At the PBEsol level, C1 N4 Sn2 [Aea2] (ε_[001] = +2.4%, uniaxial) (remark: without LO-TO splitting) shows a highest optical phonon frequency at Γ of 2159 cm^-1.
According to HSE06, sphalerite-type cadmium selenide has a computed band-gap energy of 1.51 eV. As measured, it has a band gap of 1.7 eV (zincblende, 300 K).